{"compound": "bare Si(100) p(2×2) surface with tilted dimers", "system": "C atom (in C2H6N; bonded to 3 H and N; one of 2 alike) of reacted SiH3(NMe2) (split into SiH3 (on Si) and C2H6N (on Si)), at a coverage of 0.85/nm²", "method": "HSE06 ΔSCF on r²SCAN+rVV10 geometries", "remark": "not checked against measurements; other products may be lower", "core-level C 1s binding-energy shift (relative to C bonded to 3 H and N in gaseous SiH3(NMe2)) [eV]": -1.02}
{"compound": "clean TiN(100)", "system": "C atom (bonded to 2 C and N) of intact adsorbed aniline, at a coverage of 0.86/nm²", "method": "r²SCAN ΔSCF on r²SCAN+rVV10 geometries", "remark": "not checked against measurements", "core-level C 1s binding-energy shift (relative to C bonded to N and 2 C in gaseous aniline, after adding the adsorbate-free surface's work function) [eV]": -2.45, "initial-state part of the C 1s shift (relative to C bonded to N and 2 C in gaseous aniline, after adding the adsorbate-free surface's work function) [eV]": 0.88, "final-state (screening) part of the C 1s shift (relative to C bonded to N and 2 C in gaseous aniline, after adding the adsorbate-free surface's work function) [eV]": -3.33}
{"compound": "amorphous Al2O3 surface with OH at an areal density of 7.2 nm⁻²", "system": "C atom (bonded to 3 H and C) of intact adsorbed BuNH2, at a coverage of 0.90/nm²", "method": "PBEsol ΔSCF on r²SCAN+rVV10 geometries", "remark": "not checked against measurements; one small patch, and a learned potential made the glass; the surface is metastable, as it has a lower form", "core-level C 1s binding-energy shift (relative to C bonded to 3 H and C in gaseous BuNH2) [eV]": -0.47}
{"compound": "TiO2(001) (anatase, hydroxylated, terminal OH at 4.7 nm⁻²)", "system": "C atom (in C4H12N, which has no bond to the surface; bonded to 2 H and 2 C; one of 2 alike) of reacted BuNH2 (turned into C4H12N (with H from the slab, with no bond to the surface)), at a coverage of 0.78/nm²", "method": "HSE06 ΔSCF on r²SCAN+rVV10 geometries", "remark": "not checked against measurements; the real surface's full reconstruction is left out; other products may be lower", "core-level C 1s binding-energy shift (relative to C bonded to 2 H and 2 C in gaseous BuNH2, 1.52 and 1.52 Å from its heavy neighbours) [eV]": 0.07}
{"compound": "bare MgO(100)", "system": "C atom (bonded to 3 H and Ga; one of 3 alike) of intact adsorbed GaMe3, coverage 0.71 per nm²", "method": "PBEsol ΔSCF on r²SCAN+rVV10 geometries", "remark": "not checked against measurements", "C 1s core-level shift relative to C bonded to 3 H and Ga in gas-phase GaMe3 [eV]": -1.52}
{"compound": "beta-Si3N4", "space_group": "P63/m", "system": "C on N's site next to interstitial O, charge -1, on the N site with 3 Si at 1.73 to 1.74 Å, atom: C with 1 O at 1.49 Å and 3 Si at 1.84 Å, part of the defect", "method": "HSE06 ΔSCF on r²SCAN geometries", "remark": "such values missed their lab check", "C 1s XPS chemical shift vs. C on the Si site (q = 0) [eV]": -6.07}
{"compound": "hydroxylated m-ZrO2(-111) at a bridging OH coverage of 4.5 nm⁻²", "system": "C atom (bonded to 3 H and C; one of 2 alike) of intact adsorbed acetylacetone (enol), at a coverage of 0.75/nm²", "method": "HSE06 ΔSCF on r²SCAN+rVV10 geometries", "remark": "not checked against measurements; at best metastable, as a reacted form is lower; a bond of the surface opens", "E_B(C 1s) − E_B(C 1s of C bonded to 3 H and C in gaseous Hacac, 1.50 Å from its heavy neighbor) [eV]": -1.15}
{"compound": "Ir(111)-(2×2) with 0.25 ML of O in fcc sites", "system": "C atom (in C2H5Zn; bonded to 2 H, C and Zn) of reacted ZnEt2 (split into C2H5Zn (on Ir) and C2H5 (on Ir)), at a coverage of 0.98/nm²", "method": "r²SCAN ΔSCF on r²SCAN+rVV10 geometries", "remark": "not checked against measurements; other products may be lower", "core-level C 1s binding-energy shift (relative to C bonded to 2 H, C and Zn in gaseous ZnEt2, after adding the adsorbate-free surface's work function) [eV]": -1.00, "initial-state part of the C 1s shift (relative to C bonded to 2 H, C and Zn in gaseous ZnEt2, after adding the adsorbate-free surface's work function) [eV]": 1.06, "final-state (screening) part of the C 1s shift (relative to C bonded to 2 H, C and Zn in gaseous ZnEt2, after adding the adsorbate-free surface's work function) [eV]": -2.06}